Computed values

## dititanium nitride (P4_2/mnm, No. 136), I at an interstitial site, ground-state site, I next to 8 Ti and 3 N, Ti/N displaced from lattice positions
r2SCAN meta-GGA results
closest I-Ti contact: 2.41 Å
closest I-N contact: 2.80 Å
I–vacancy distance (vacancy on the nearest ideal Ti site): 1.73 Å
off-centre distance of I from the nearest N vacancy site: 2.2 Å